First-principles data

hexagonal WCuSe2 (P63mc, no. 186) / DFT-PBEsol / heat of formation: -0.04 eV per atom
orthorhombic BaMg3O4 (Cmmm, no. 65) / PBEsol+D3(BJ) / heat of formation: -2.66 eV per atom
monoclinic Ca2Mn2Rh2As3P (C2, no. 5) / optB86b-vdW (remark: doubtful: it includes the strain energy of another functional's geometry) / heat of formation: -0.70 eV per atom
monoclinic MgP2O6 (C2/m, no. 12) / RPA@r2SCAN / heat of formation: -2.34 eV per atom
TiSi3C4 (Cm) / DFT-r2SCAN / heat of formation: -0.25 eV per atom
monoclinic WTaGe2Si2 (Cm, no. 8) / DFT-PBEsol / heat of formation: -0.31 eV per atom
cubic SrO2 (Pa-3, no. 205) / r2SCAN+D3(BJ) / heat of formation: -2.04 eV per atom; vs experiment: SrO2 (tetragonal, I4/mmm): formation enthalpy -153.2 kcal/mol (298 K)
Sn7Ge3PbSi (P3m1) / PET-MAD-S 1.6 (machine-learned potential) / heat of formation: 0.10 eV per atom
trigonal LiAgPbF6 (P312, no. 149) / r2SCAN+SOC / heat of formation: -2.06 eV per atom
tetragonal TaZr2 (I4/mmm, no. 139) / optB86b-vdW / heat of formation: 0.16 eV per atom
orthorhombic Al3Rh3Ni2PdZn3 (Imm2, no. 44) / AM05 (remark: doubtful: it includes the strain energy of another functional's geometry) / heat of formation: -0.66 eV per atom
tetragonal BaCuAl6 (P4/mmm, no. 123) / DFT-HSE06 (remark: doubtful: it includes the strain energy of another functional's geometry) / heat of formation: -0.22 eV per atom
monoclinic ordered La2Se0.75S2.25 (Pm, no. 6) / MACE-MPA-0+D3(BJ) (machine-learned potential) / heat of formation: -2.31 eV per atom
monoclinic Na4Ni3Pd3 (Cm, no. 8) / DFT-PBEsol / heat of formation: 0.26 eV per atom
tetragonal Cs2PbClI5 (I4mm, no. 107) / r2SCAN+rVV10 / heat of formation: -1.32 eV per atom
tetragonal NaAlSe2 (I-42d, no. 122) / DFT-r2SCAN / heat of formation: -1.23 eV per atom
cubic ZrRuAl2 (F-43m, no. 216) / vdW-DF3-opt1 / heat of formation: -0.51 eV per atom
Mg2BiN (R-3m) / PET-OMat-S (machine-learned potential) / heat of formation: -0.52 eV per atom
chalcostibite CuSbS2 / r2SCAN+D3(BJ) / heat of formation: -0.38 eV per atom; vs experiment: formation enthalpy -0.308 eV/atom (298 K, EMF)
tetragonal CaAu2O4 (I41/a, no. 88) / DFT-PBEsol / heat of formation: -1.17 eV per atom
cubic LuNi4Ga (F-43m, no. 216) / DFT-r2SCAN / heat of formation: -0.41 eV per atom
YPdGa2 (R-3m) / DFT-PBEsol / heat of formation: -0.76 eV per atom
Ba2YLuO5 (P1) / MACE-MPA-0 (machine-learned potential) / heat of formation: -3.25 eV per atom
cubic LaAuSn (F-43m, no. 216) / PET-OMAD-S (machine-learned potential) / heat of formation: -0.90 eV per atom
orthorhombic Ca2Pd2Mg (Immm, no. 71) / vdW-DF-cx (remark: doubtful: it includes the strain energy of another functional's geometry) / heat of formation: -0.63 eV per atom
monoclinic CdMg2Zn2STe4 (Cm, no. 8) / MACE-MPA-0 (machine-learned potential) / heat of formation: -0.70 eV per atom
cubic Li4Mg3ZnAs4 (P-43m, no. 215) / DFT-r2SCAN / heat of formation: -0.83 eV per atom
triclinic AgC2SeSO6F6 (P1, no. 1) / HSE06+D3(BJ) / heat of formation: -1.10 eV per atom
CdHg2Mn2O5 (R3m) / DFT (LDA) (remark: doubtful: it includes the strain energy of another functional's geometry) / heat of formation: -0.86 eV per atom
cubic Ca2ZnGa (Fm-3m, no. 225) / DFT-PBEsol / heat of formation: -0.34 eV per atom
Zr3CuAl3Sn2 (P-62m) / DFT-PBEsol / heat of formation: -0.47 eV per atom
rhombohedral YIn3GaN5 (R3m, no. 160) / DFT-HSE06 / heat of formation: -0.29 eV per atom